Calculated properties

the second transition state in the aqueous cleavage of the Y-O bond of YF2(H2O)-OY(OH)2(H2O) (a cluster model of Y2O3) by HF2⁻, 3 further explicit waters, etchant at 1 mol/L, a path on which the metal first binds the new group; at this point: Y-F forms; B3LYP-D4/C-PCM; magnitude of the imaginary frequency: 89 cm-1
F-modified Si(100) (13.5 F nm⁻² added to the bare p(2×2) buckled-dimer reconstruction), one impact of a neutral 15 eV Ar atom, normal-incidence trajectory, lateral offset 0.72 Å from F (1.0 Å above top) and 1.81 Å from Si (0.2 Å below top), T = 0 K; PBEsol molecular dynamics (remark: not checked against measurements; one trajectory, not a mean); kinetic energy of the reflected Ar: 0.95 eV; share of its energy that the reflected Ar keeps: 6.4 %
bare (-111) surface of monoclinic HfO<sub>2</sub>, C atom (in CH3S; bonded to 3 H and S) of reacted MeSH (split into CH3S (on Hf) and H (on O)), adsorbed at an areal density of 0.76/nm²; r²SCAN+rVV10 (remark: other products may be lower); shortest bond length C-H: 1.09 Å; longest bond length C-H: 1.10 Å; bond length C-S: 1.82 Å; height above the adsorbate-free surface's top heavy atom: 1.9 Å
gas-phase reaction SnCl(NMe2)3 → SnCl(NMe2)2 + NMe2; CCSD(T)//PBE0-D3(BJ) (remark: not checked against measurements; the program warned about an electronic state); bond dissociation enthalpy at 298 K: 240.3 kJ/mol
zinc-blende ZnTe, V<sub>Zn</sub>–H<sub>i</sub>, q = -1, C3v; DFT-r2SCAN; bond length H-Te (at the defect, 64-site cell, one k-point): 1.670 Å; net spin moment: 0 μB
TS2 for the aqueous ClO⁻ oxidation of the Ge-Si bond in the GeH<sub>2</sub>(OH)-SiH<sub>3</sub> cluster model of SiGe, 3 further explicit waters, etchant at 1 mol/L, multistep oxidation; at this point: Si-O forms, Ge-Si breaks and O-Cl breaks; ωB97M-V/SMD//B3LYP-D4; Ge-Si Wiberg bond order (bond to the leaving group): 0.94; intrinsic atomic orbital charge on the central Ge: 0.61 e; intrinsic atomic orbital charge on the leaving Si: 0.47 e
molybdenite (MoS<sub>2</sub>) (P6<sub>3</sub>/mmc), C<sub>S</sub>–Cl<sub>S</sub>, 2H polytype, at the measured lattice, charge +1, C3v symmetry, local vibrational mode: the 2nd highest of 2, 2-fold degenerate; RPBE; harmonic wavenumber: 609 cm-1
β-phase Si<sub>3</sub>N<sub>4</sub> (10-10) surface with areal densities of 4.5 NH<sub>2</sub>/nm² and 4.5 NH/nm², band of the N-H stretch of hydrogen-bonded NH bonded to two Si (one mode per cell) at the reacting site after the step N-H* + SiMe3(NMe2) → N-SiMe3* + HNMe2, simulation cell of 1.3 nm²; rev-vdW-DF2 (remark: not checked against measurements; the product may have lower forms); infrared intensity (per cell, field normal to the surface): 1.0 km/mol